Simulation summary

According to LDA, CsCl [Pm-3m] has a bulk modulus K of 25 GPa. When it is measured, the bulk modulus is 17.3 GPa (CsCl structure, 300 K).